Simulation summary

With rev-vdW-DF2, we obtain for TiI4 adsorbed on Al-terminated γ-TiAl(110) precovered with 8.8 CH3 per nm² (1.37 nm² of surface per periodic cell) (remark: the surface itself rearranges; the layer rearranges into a lower form than its reference; the layer has a lower arrangement that the search missed; the search may have missed a lower arrangement of the layer; may include a further rebuilding of the surface; the layer is metastable) a longest Ti-I bond length within the adsorbate of 2.62 Å.